Simulation summary

With vdW-DF2, we obtain for Sc2In4Te3S5 [Pm] (+1.5% shear strain between [100] and [010]) a calculated energy gap of 0.00 eV.
With HSE06@PBE, we obtain for ZnSiO3 [R32] (ε_biax = -1.5% in the (0001) plane) a calculated energy gap of 5.51 eV.